Computed values

* Cu3CaYS4 in P-43m: B3LYP calculated electronic band gap 3.0 eV
* Pb6Se5Te in P-3m1, (10-10) face, 7.5 Å thick film: HSE06 hybrid DFT calculated electronic band gap 1.4 eV
* LaNiAu2 in Cmcm, (001) surface, 11.2 Å film: DFT (PBEsol) calculated electronic band gap 0.0 eV
* La2AsTe in P4/mmm, (110) face, 12.5 Å thick film: HSE03 calculated electronic band gap 0.0 eV